Calculations on AlCu2InO4 [P-3m1] (-0.8% biaxial strain in the (0001) plane) with MACE-MPA-0+D3(BJ) (machine-learned potential) yield a lowest optical phonon frequency at Γ (imaginary shown as negative) of 46.02 cm-1.
Calculations on HfSi4TaTi2 [Pmmm] with PET-MAD-S 1.6 (machine-learned potential) yield a lowest optical phonon frequency at Γ (imaginary shown as negative) of -92.09 cm-1.